Na2ZrTeO6 [R-3, no. 148], In dopant on a Zr site, substituted fraction x = 1/4
functional: DFT-r2SCAN
net spin magnetisation per cell: 0.996 Bohr magnetons
largest atomic spin magnetic moment: 0.072 Bohr magnetons